HgGa4As4Se (No. 8) (temperature: 300, grain: 20) was studied in DFT-r2SCAN, where its c-axis lattice thermal conductivity at 300 K from the Boltzmann transport equation with r2SCAN equals 3.19 W/(m K). wolframite-type InVO4 (P2/c) was studied in r²SCAN+rVV10, where its crystallographic density D_x equals 5.85 g/cc, its energy relative to competing phases equals 29 meV per atom and its cohesive energy of the solid equals 5.45 eV/atom. As measured, InVO4 (phase not stated) has a density of 4.61 g/cm³ (crystalline phase). Within HSE06, on the structure from r²SCAN, of the electrons alone, at long wavelengths, ScMoO4 (P2/c) is found to have a refractive index of 2.318 and a double refraction of 0.123. Within DFT-r2SCAN, FeCoB (No. 69) is found to have a largest site-resolved magnetic moment of 2.40 Bohr magnetons, a μ_0M_s of 1.62 T, an absolute spin polarisation at the Fermi level of 59 % and an E(lowest non-FM order) − E(FM) of 102 meV per magnetic atom. The (110) surface of Li4MgPd6Ag4Si16 (F-43m) was studied in DFT-r2SCAN, where its work function equals 4.38 eV. Within DFT-HSE06, Mg3Ga2P4 (No. 15) is found to have a theoretical E_g (direct) of 1.34 eV. Within DFT-HSE06, CoNbO4 (No. 109) is found to have a theoretical E_g (direct) of 3.47 eV. LiBi3O6 (No. 146) was studied in r²SCANh, where its theoretical E_g (direct) equals 3.32 eV, its theoretical band gap with SOC equals 3.07 eV, its crystallographic density D_x equals 8.57 g/cc and its energy relative to competing phases equals 54 meV per atom. a (114)-oriented SrMnPF surface (No. 129) was studied in DFT-r2SCAN, where its surface energy equals 0.92 J m⁻². Within DFT-r2SCAN, alpha-Al4SiC4 is found to have a lattice contribution to the thermal conductivity along a at 300 K (Boltzmann transport, r2SCAN functional) of 32.30 W/(m K), a phonon thermal conductivity along b at 300 K from r²SCAN Boltzmann transport calculations of 32.30 W/(m K), a c-axis lattice thermal conductivity at 300 K from the Boltzmann transport equation with r2SCAN of 20.23 W/(m K), a cutoff MFP giving half of the total lattice thermal conductivity at 300 K by the BTE with the r2SCAN meta-GGA of 46.7 nm, a κ_L (avg., isotopically pure, 300 K, r2SCAN-BTE) of 28.51 W/(m K) and a four-phonon scattering fraction for heat-carrying modes at 300 K from the Boltzmann transport equation with r2SCAN of 3.3 %. Cu2In2SiS6 (No. 5) was studied in DFT-r2SCAN, where its mean atomic volume equals 21.4 Å3/atom. a (151)-oriented FeSiB surface (No. 63) was studied in DFT-r2SCAN, where its work function equals 4.72 eV.